Computed values

HSE06 ΔSCF on r2SCAN+rVV10 geometries gives a C atom (in C2H6GaO; bonded to 3 H and Ga) of the adsorbed product of the step O-GaMe2* + N2O → O-GaMe(OMe)* + N2 (earlier: GaMe3 binds at O-H and loses Me as CH4) on hydroxylated (010) face of beta-Ga$_2$O$_3$ bearing 5.8 terminal and 5.8 bridging OH groups per square nanometer (0.73 nm⁻² coverage) (remark: not checked against measurements; the product may have lower forms) a core-level C 1s binding-energy shift (relative to C bonded to 3 H and Ga in gaseous GaMe3) of 0.13 eV.
r2SCAN+rVV10 predicts that La-doped polar orthorhombic HfO$_2$ (Pca2₁) with La on 12.5% of cation sites, compensating vacancies on 3.12% of O sites, and the dopants filling adjacent cation planes normal to b in turn (fully relaxed Hf$_{28}$La$_4$O$_{62}$ supercell, single-domain, x_1 along the long axis and x_3 along P, with P referenced to fluorite) (remark: not checked against measurements) has an elastic constant C44 of 86 GPa, an elastic constant C55 of 75 GPa and an elastic constant C66 of 100 GPa.
ωB97X-D3(BJ) predicts that the gas-phase protolysis Al(CH3O)2(CH3) + CH3OH → Al(CH3O)3 + CH4 has an activation entropy at 298 K and 1 bar (from separated reactants, singlet path) of -158.8 J/(mol K) and a zero-point contribution to the activation enthalpy (from separated reactants, singlet path) of -5.1 kJ/mol.
RPBE//r2SCAN+rVV10 gives the reaction O-AlMe(OiPr)* + H2O → O-Al(OH)(OiPr)* + CH4 (co-reactant's ligand exchange; following O-H* + AlMe2(OiPr) → O-AlMe(OiPr)* + CH4; the grafted Al is bonded to two O and one OH of the surface) on hydroxylated monoclinic HfO2(001), with 7.6 bridging OH per nm² (1.06 nm² cell) (remark: r2SCAN+rVV10 missed its lab check on barriers; the barrier may be largely the molecule's release from another site) an activation barrier (from the adsorbed state) of 1.13 eV, a transition-state energy (relative to the separated reactants) of 0.80 eV and a reverse barrier (from the adsorbed products) of 2.18 eV.
r2SCAN+rVV10 predicts that a short-circuited capacitor of tetragonal P4mm PbZr$_{0.5}$Ti$_{0.5}$O$_3$(001) with O-terminated IrO$_2$(101) electrodes (11 cation planes thick, ending in PbO, ordered alloy, rutile IrO2 strained to fit the film, single domain) (remark: not checked against measurements) has a lower principal strain of the electrode to fit the film (positive if tensile) of -5.9 % and a higher principal strain of the electrode to fit the film (positive if tensile) of 2.5 %.
DD-PBE0 on HSE06 geometries predicts that Hg$_\text{Sn}$ in rutile tin dioxide in P4$_2$/mnm (spin-1/2 defect with charge +1, near-C_2h configuration) has a net spin on all the Hg atoms of 0.16 electrons, a net spin on all the O atoms of 0.85 electrons and a net spin on all the Sn atoms of -0.01 electrons.
DFT-HSE06 gives Ir$_\text{i}$ in wurtzite gallium nitride in P6$_3$mc (charge 0, spin 1/2, about Cs symmetry, nucleus: Ga with 4 N at 1.88 to 1.96 Å, 3.63 Å from the atom with the most spin, mean of 2 alike) (remark: the isotropic part lacks core polarization) an isotropic ⁶⁹Ga hyperfine coupling a of 0.55 MHz and an axial ⁶⁹Ga hyperfine coupling b (A∥ = a + 2b) of 3.14 MHz.
harmonic transition-state theory on r2SCAN+rVV10//rev-vdW-DF2 gives the reaction Co(iPr-dad)2* → Co(CH3CH(CH3)NCHCNCH(CH3)CH3)(iPr-dad)* + H* on Si-terminated CoSi2(111) precovered with 2.0 N(CH3)2 per nm² (1.49 nm² cell, iPr-dad: 1,4-diisopropyl-1,4-diazabutadiene) (remark: the same calculation in rev-vdW-DF2 missed its lab check on clean surfaces' barriers; the barrier may be too high, as the path starts above the reactants' lowest state; any barrier to entering the layer is left out; may be too fast, as any rise to the separated fragments isn't counted) a log10 of the reaction probability per collision from the gas (300 °C, if the layer doesn't block it) of -5.8.